Calculated properties

crystal, method, remark, result
"crystalline Zr3AlN4 gate electrode on HfO2, interfacial oxygen 2 nm⁻²", r²SCAN, a learned potential made the glass; this method failed its lab check, effective metal work function 3.553 eV
WP2 on β-Ga2O3(100), r²SCAN, -, interfacial energy 2.21 J m-2